Computed values

Formula; Symmetry; System; Functional; Mean atomic volume [A^3/atom]
cubic Sc3GeN; Pm-3m; at 3 GPa; PET-OMat-S (machine-learned potential); 16.3
trigonal AcAgSO6; P312; -; rMS-RPBEl; 13.5